Computed values

VRuCoSi3 [R3m], -1% biaxial strain in the (0001) plane
functional: r2SCAN
cell volume per atom: 14 Å^3/atom

VS2 [P6_3mc, no. 186]
functional: r2SCAN+D3(BJ)
remark: doubtful
lowest zone-centre optic mode frequency (negative when imaginary): 35.29 cm-1